DFT results

| Crystal | Symmetry | Case | Theory | Remark | Substitutional energy [eV] |
|---|---|---|---|---|---|
| Mn2CoGe (manganese cobalt germanide) | F-43m | Cr replacing Ge (Cr_Ge), on 1 of 8 sublattice sites | GGA-PBEsol | doubtful | 0.8 |
| Zr6FeSi2 | P31m | Zn substituting for Si, 1 in 6 | GGA-PBEsol | - | 1.7 |
| A15 V3Ni | - | W replacing Ni (W_Ni), on 1 of 8 sublattice sites | OFR2 | doubtful: it includes the strain energy of another functional's geometry | 0.7 |
| In3GaAs4 (indium gallium arsenide) | P-4m2 | Ge replacing In (Ge_In) (site 3 of 3), on 1 of 12 sublattice sites | MACE-MPA-0 (machine-learned potential) | - | 1.0 |
| Ti2Pd3 | C2/m | Ag substituting for Ti, 1 in 12 | PET-OMat-S (machine-learned potential) | - | 0.9 |
| CsHS | I4/m | Cl substituting for S, 1 in 8 | MACE-MPA-0 (machine-learned potential) | - | -0.7 |
| Mg2Si2P3As | C2 | Te replacing As (Te_As), on 1 of 8 sublattice sites | PET-OMAD-S (machine-learned potential) | - | 0.2 |
| tantalum disulfide (TaS2) | R-3m | Nb replacing Ta (Nb_Ta), on 1 of 8 sublattice sites | r2SCAN+D3(BJ) | - | 0.0 |
| rock-salt scandium nitride | - | Li replacing Sc (Li_Sc), on 1 of 16 sublattice sites | HSE | - | 7.0 |
| Li2TaBiO6 (lithium tantalum bismuth oxide) | R3 | W replacing Ta (W_Ta), on 1 of 4 sublattice sites | HSE | doubtful: it includes the strain energy of another functional's geometry | 2.8 |
| CrB-type niobium monoboride | Cmcm | S replacing B (S_B), on 1 of 14 sublattice sites | GGA-PBEsol | - | 1.6 |
| Mg2PdGa8 intermetallic | Cmmm | Pb replacing Ga (Pb_Ga) (site 1 of 3), on 1 of 24 sublattice sites | PET-OMat-S (machine-learned potential) | - | 0.3 |
| Ca2MgO3 (calcium magnesium oxide) | P-3m1 | Cu replacing Mg (Cu_Mg), on 1 of 4 sublattice sites | r2SCAN+rVV10 | - | 5.0 |
| stannite-type Cu2HgSnTe4 | - | Mn replacing Hg (Mn_Hg), on 1 of 4 sublattice sites | r2SCAN+rVV10 | - | -0.7 |
| Sc4S3 (scandium sulfide) | Cmmm | Se replacing S (Se_S) (site 1 of 2), on 1 of 12 sublattice sites | GGA-PBEsol | - | 0.8 |
| ilmenite-type lithium niobate | - | Sn replacing Li (Sn_Li), on 1 of 8 sublattice sites | r²SCAN | - | 4.6 |
| chalcopyrite cadmium tin arsenide | I-42d | Cu replacing Cd (Cu_Cd), on 1 of 8 sublattice sites | PET-OMAD-S+D3(BJ) (machine-learned potential) | - | 0.6 |
| manganese carbodiimide (MnCN2) | R-3m | S replacing N (S_N), on 1 of 16 sublattice sites | PET-OMat-S (machine-learned potential) | - | 2.1 |
| HgZnTe2 (mercury zinc telluride) | P2 | Ga replacing Zn (Ga_Zn) (site 2 of 2), on 1 of 6 sublattice sites | SG4 | doubtful: it includes the strain energy of another functional's geometry | 0.7 |
| ZrPdSi | Pnma | Ge substituting for Si, 1 in 8 | HSE | - | 0.3 |
| VTaO4 (vanadium tantalum oxide) | I-4m2 | Cd replacing vanadium (Cd_V), on 1 of 5 sublattice sites | r²SCAN | - | 3.2 |
| beta1-Cu3Al | Fm-3m | Ge substituting for Al, 1 in 8 | rev-vdW-DF2 | doubtful: it includes the strain energy of another functional's geometry | 0.9 |
| GdH2O2Cl | P21/m | La replacing Gd (La_Gd), on 1 of 4 sublattice sites | HSE | doubtful: it includes the strain energy of another functional's geometry | -0.3 |
| lanthanum oxyorthosilicate (La2SiO5) | P21/c | Ca replacing La (Ca_La) (8-fold site), on 1 of 8 sublattice sites | SevenNet-l3i5 (machine-learned potential) | - | 3.3 |